DFT results

Calculations on the (0001) surface plane of corundum-type In₂O₃ (t_film = 9.8 Å) with PBE+rVV10L (remark: doubtful: it includes the strain energy of another functional's geometry) yield a surface energy σ of 1.25 J/m².
With PET-MAD-S 1.6+D3(BJ) (machine-learned potential), we obtain for a 2D sheet of Hf₃S₁₀Zr₂ [C2/m, no. 12] (1 layer thick) a heat of formation of -1.82 eV atom⁻¹.
Calculations on the point defect Cl_Se (site 3 of 3) in S₂Se₃TeZn₆ [Pm, no. 6] (1 of 6 replaced) with PBEsol yield a substitution energy of 1.12 eV.
With LDA, we obtain for Cd substituting for In in InAl3O6 [R3] (1 in 4) (remark: doubtful) a total spin moment per cell of 0.000 μ_B and a maximum spin magnetic moment on a single atom of 0.000 μ_B.
With r2SCAN0, we obtain for CsKO₂Tl₂ [P1̄, no. 2] a theoretical electronic band gap of 2.98 eV.
Calculations on the point defect Oᵢ[0] in δ-NTi (supercell of 32 atoms, under nitrogen-rich conditions) with MACE-MPA-0 (machine-learned potential) yield a formation enthalpy of 1.68 eV.
Calculations on the (112̄0) surface plane of AlGaSb₂ [R3m, no. 160] (t_film = 8.8 Å) with revPBE yield an E_vac − E_VBM of 4.48 eV.
Calculations on a 2D sheet of rhombohedral graphite (C) (1 layer thick) with non-SCC DFTB+LJ (tight binding) (remark: doubtful: it includes the strain energy of another functional's geometry) yield a cleavage energy of 0.54 J/m².